Simulation summary

Task: estimate the r2SCAN meta-GGA result for Sn on Hf's site next to interstitial N in monoclinic HfO2 in P21/c (in its lowest form at each charge) (remark: the supercell may bias an open shell's anisotropy; not checked against measurements).
Answer: P$_{min}$ (q = 0), lowest principal value of the elastic dipole tensor P$_{ij}$ (P > 0 for expansion) -3.5 eV, second-largest principal component of the elastic dipole tensor for charge state 0 (positive if the defect expands the lattice) 9.5 eV and elastic dipole tensor, max. principal value (q = 0, > 0 for expansion) 14.1 eV

Task: estimate the HSE06 hybrid DFT result for a B-for-C substitution adjacent to a Be-for-Si substitution in 4H-SiC in P6$_{3}$mc, No. 186 (energetically preferred configuration in each charge state) (remark: not checked against measurements).
Answer: lowest diagonal component of the elastic dipole tensor in its principal axes, for charge state -1 and a Fermi level at the valence band edge (positive if it swells the crystal) -0.6 eV, middle principal elastic dipole moment at charge -1, Fermi level at VBM (sign convention: positive expands the crystal) 7.2 eV and P$_{1}$ in the -1 charge state for E$_{F}$ = E$_{v}$ (elastic dipole principal values ordered P$_{1}$ ≥ P$_{2}$ ≥ P$_{3}$, positive for dilatation of the crystal) 11.5 eV